[r2SCAN on HSE06 geometries] 4H-SiC in P63mc, Mg on Si's site next to P on Si's site, 4H polytype, charge 0, spin 1/2, on the quasi-cubic site of Si and the quasi-cubic site of Si, about C1 symmetry, nucleus: Si with 4 C at 1.85 to 1.91 Å, 1.85 Å from the atom with the most spin: ∫(ρ↑ − ρ↓) dV over the atom's Voronoi cell = 0.001 electrons
[DFT-HSE06] baddeleyite-type hafnium oxide, pair made of a Zr atom occupying a Hf lattice site and interstitial Cu (Zr(Hf)–Cu(i)), charge +2, spin 1/2, about C1 symmetry, nucleus: Cu with 4 O at 1.90 to 1.91 Å and 2 Hf at 2.55 Å, part of the defect and with the most spin: ∫(ρ↑ − ρ↓) dV over the atom's Voronoi cell = 0.638 electrons, atomic p spin population ρp (PAW sphere) = -0.006 electrons, d-orbital spin population in the atom's PAW sphere = 0.660 electrons